DFT results

crystal  space group  functional  result  experiment
Ge$_4$SSe$_3$  P-1, triclinic  r²SCAN+rVV10  theoretical density 5.065 g/cm^3; average distance from each atom to its closest neighbor 2.494 angstrom; lattice constant a 5.855 angstrom; cell parameter along the b axis 5.855 angstrom; length of lattice vector c 11.50 angstrom  -
cubic barium titanium oxide  -  GGA-PBEsol  theoretical density 6.149 g/cm^3; average distance from each atom to its closest neighbor 2.154 angstrom; lattice constant a 3.978 angstrom; Ba-site bond length averaged over the 12 nearest neighbours 2.813 angstrom  density 6 g/cm³ (cubic perovskite, approximate), a = 4.012 Å (cubic perovskite, above 200 C)